Computed values

Sr$_2$ZnIn (P4/mmm, No. 123) was studied in r2SCAN, where its colour CIELAB (L*) equals 81, its colour CIELAB (a*) equals 2, its colour CIELAB (b*) equals -3 and its colour CIELAB (C*) equals 4. Y5Zn2Te (I4/mcm) was studied in r2SCAN, where its states at Fermi level with spin-orbit coupling equals 0.64 per eV per atom. Within r2SCAN+rVV10, HfZr$_2$Se$_6$ (P$\bar{3}$1m, No. 162) is found to have a distance to the next valence band of 0.00 eV. Within r2SCAN, HfZn (Pm-3m) is found to have an electrons per atom (filled shells, Hf 5d) of 3.6, a band centre from the Fermi level (filled shells, Hf 5d) of -1.98 eV, an electrons per atom (filled shells, Zn 3d) of 9.9 and a band centre from the Fermi level (filled shells, Zn 3d) of -7.43 eV. Sc3Zr3CuTe2 (P-62m) was studied in r2SCAN, where its unscreened plasma energy of free electrons equals 3.03 eV, its least unscreened plasma energy over polarisations equals 1.13 eV, its lowest plasmon equals 15.91 eV, its sunlight absorbed by an opaque piece equals 45 %, its daylight through a 10 nm film equals 24 % and its width of hyperbolic range equals 0.21 eV. Na$_3$CrNp$_2$N$_6$ (C2/m, No. 12) was studied in r2SCAN, where its electron mass (at 3° from a) equals 3.2 m_e, its electron mass (along b) equals 3.7 m_e and its electron mass (at 3° from the normal to the ab plane) equals 16 m_e. Within r2SCAN, Zr6Os7Ga16 (Fm-3m) is found to have an electrons per atom (filled shells, Ga 4p) of 2.2 and a band centre from the Fermi level (filled shells, Ga 4p) of -3.97 eV. Within r2SCAN+U, MnVF$_4$ (P2$_1$/c, No. 14) is found to have a nearest neighbours (V–F) of 2.09 Å and a nearest neighbours (Mn–F) of 2.10 Å. Co$_4$Ge$_5$ (P$\bar{4}$c2, No. 116) was studied in r2SCAN, where its net magnetic moment equals 0.0 μB per atom. Within r2SCAN+rVV10, C$_{20}$H$_{24}$F$_6$N$_6$O$_2$Si (P$\bar{1}$, No. 2) is found to have an electrons per atom (filled shells, C 2p) of 2.7, a band centre from the valence band top (filled shells, C 2p) of -5.18 eV, an electrons per atom (filled shells, O 2p) of 5.0, a band centre from the valence band top (filled shells, O 2p) of -3.69 eV, an electrons per atom (filled shells, F 2p) of 5.7 and a band centre from the valence band top (filled shells, F 2p) of -3.96 eV. Within HSE06, BaSrPH (Amm2) is found to have a calculated band gap of 1.8 eV. Ce$_6$CoBr$_{10}$ (P$\bar{1}$, No. 2) was studied in r2SCAN+rVV10, where its net magnetic moment equals 0.4 μB per atom.